Simulation summary

clean (001)-oriented monoclinic HfO2 surface, C atom (bonded to 2 O, and to O and Hf of the surface) of intact adsorbed CO2, coverage 0.95 × 10¹⁴ cm⁻²; HSE06 ΔSCF on r²SCAN+rVV10 geometries (remark: not checked against measurements; the surface is metastable, as it has a lower form; less sure, as electrons probably drifted into a level that the hole pulls down); ΔBE(C 1s) vs. gas-phase CO2 (reference C bonded to 2 O) -1.73 eV
bare Cu(111), C atom (bonded to 2 H and 2 C; one of 2 alike) of intact adsorbed 3-hexyne, coverage 0.67 per nm²; RPBE ΔSCF on r²SCAN+rVV10 geometries (remark: not checked against measurements); core-level C 1s binding-energy shift (relative to C bonded to 2 H and 2 C in gaseous hexyne, after adding the adsorbate-free surface's work function) -1.92 eV
α-cristobalite SiO2(101) with 4.9 Q³ silanols/nm², C atom (in C4H12NO3Si; bonded to 3 H and N; one of 2 alike) of the adsorbed product of the step O-SiMe2(NMe2)* + O3 → O-SiMe(NMe2)(CH2-OOOH)* (earlier: SiMe2(NMe2)2 binds at O-H and loses NMe2 as HNMe2), coverage 0.61 × 10¹⁴ cm⁻²; HSE06 ΔSCF on r²SCAN+rVV10 geometries (remark: not checked against measurements; the product may have lower forms); ΔBE(C 1s) relative to C bonded to 3 H and 1 N in Me2Si(NMe2)2(g) 0.16 eV
clean bixbyite In2O3(111) surface, C atom (bonded to 2 H, C and S) of intact adsorbed EtSH, coverage 0.56 × 10¹⁴ cm⁻²; PBEsol ΔSCF on r²SCAN+rVV10 geometries (remark: not checked against measurements; at best metastable, as a reacted form is lower); C 1s core-level shift vs. C bonded to 2 H, C and S in gas-phase EtSH -0.39 eV
bare W(110), C atom (in C8H24N4Ta; bonded to 3 H and N; C-N 1.46 Å) of reacted Ta(NMe2)5 (split into C8H24N4Ta (on W) and C2H6N (on W)), coverage 0.88 per nm²; r²SCAN ΔSCF on r²SCAN+rVV10 geometries (remark: not checked against measurements; other products may be lower); C 1s binding energy plus the adsorbate-free surface's work function, minus the 1s binding energy of C bonded to 3 H and N in gas-phase Ta(NMe2)5 -0.18 eV
bare (100) face of TiN, C atom (in C4H12NSi; bonded to N and 3 C) of the adsorbed product of the step SiH2(NHtBu)2 → SiH2(NHtBu)* + NHtBu*, coverage 0.86 × 10¹⁴ cm⁻²; PBEsol ΔSCF on r²SCAN+rVV10 geometries (remark: not checked against measurements; the program warned about the relaxation's electronic state; the product may have lower forms; the hole is probably overscreened in this small cell); core-level C 1s binding-energy shift (relative to C bonded to N and 3 C in gaseous SiH2(NHtBu)2, after adding the adsorbate-free surface's work function) -0.99 eV
Si0.5Ge0.5(100)-(2×1):Cl with one Cl per dimer atom, C atom (bonded to 3 H and N; C-N 1.49 Å; one of 2 alike) of intact adsorbed Hf(NMe2)4, coverage 0.82 × 10¹⁴ cm⁻²; PBEsol ΔSCF on r²SCAN+rVV10 geometries (remark: not checked against measurements; one random arrangement of the alloy; at best metastable, as a reacted form is lower); C 1s core-level shift (CLS) vs. C bonded to 3 H and N in gas-phase TDMAH, averaged over 8 such atoms 0.04 eV
OH/H-terminated Si(100)-(2×1) (one of each per dimer, all OH on the same side of the dimer row), C atom (in C3HCoNO4; bonded to O and Co; one of 3 alike) of reacted Co(CO)3(NO) (turned into C3HCoNO4 (with H from the slab, on Si)), coverage 0.85 × 10¹⁴ cm⁻²; PBEsol ΔSCF on r²SCAN+rVV10 geometries (remark: not checked against measurements; the surface is metastable, as it has a lower form; other products may be lower; less sure, as electrons probably drifted into a level that the hole pulls down); XPS chemical shift of C 1s vs. C bonded to O and Co in the free Co(CO)3(NO) molecule -2.52 eV
adsorbate-free Co(0001), C atom (in C4H9S; bonded to 2 H and 2 C; one of 2 alike) of reacted BuSH (split into C4H9S (on Co) and H (on Co)), coverage 1.19 × 10¹⁴ cm⁻²; PBEsol ΔSCF on r²SCAN+rVV10 geometries (remark: not checked against measurements; other products may be lower; the hole is probably overscreened in this small cell); core-level C 1s binding-energy shift (relative to C bonded to 2 H and 2 C in gaseous BuSH, the lower in binding energy of 2 such, after adding the adsorbate-free surface's work function) -1.04 eV
bare wurtzite ZnO(10-10), C atom (in C9H21O3Ti; bonded to 3 H and C; C-C 1.51 Å; one of 4 alike) of the adsorbed product of the step Ti(OiPr)4 → Ti(OiPr)3* + OiPr*, coverage 0.75 per nm²; PBEsol ΔSCF on r²SCAN+rVV10 geometries (remark: not checked against measurements; the product may have lower forms); core-level C 1s binding-energy shift (relative to C bonded to 3 H and C in gaseous Ti(OiPr)4) -0.25 eV
bare (10-10) β-Si3N4, C atom (bonded to 3 H and Si; C-Si 1.84 Å; one of 2 alike) of intact adsorbed SiMe3(NMe2), coverage 0.76 × 10¹⁴ cm⁻²; PBEsol ΔSCF on r²SCAN+rVV10 geometries (remark: not checked against measurements; a bond of the surface opens); C 1s core-level shift relative to C bonded to 3 H and one Si in gas-phase SiMe3(NMe2) 0.24 eV
Ru(0001), with a quarter layer of O in hcp hollows (2×2), C atom (in C13H17HfO; bonded to H, 2 C and Hf; one of 8 alike) of reacted Hf(MeCp)2Me(OMe) (split into C13H17HfO (on O) and CH3 (on Ru)), coverage 0.57 per nm²; PBEsol ΔSCF on r²SCAN+rVV10 geometries (remark: not checked against measurements; other products may be lower; a charge-transfer final state, so the main line may lie higher); core-level C 1s binding-energy shift (relative to C bonded to H, 2 C and Hf in gaseous Hf(MeCp)2Me(OMe), a mean over 8 such atoms, after adding the adsorbate-free surface's work function) 0.00 eV